Simulation summary

When the band of the Si-O stretch of OH bonded to Si (mixed with the bend of OH bonded to Si; motion of the slab's own bonds; the higher in wavenumber of 2 such; one mode per cell) at the reacting site after the step O-H* + O-SiMe2(NMe2)* → (O)2SiMe2* + HNMe2 (earlier: SiMe2(NMe2)2 binds at O-H and loses NMe2 as HNMe2) on a-SiO2 surface at a coverage of 4.1 OH/nm² (computational cell 1.5 nm² in area) is calculated with DFT-PBEsol (remark: not checked against measurements; one small patch, and a learned potential made the glass; the product may have lower forms; rough, from few k-points), the infrared intensity (per cell, summed over both in-plane directions) is 79 km/mol.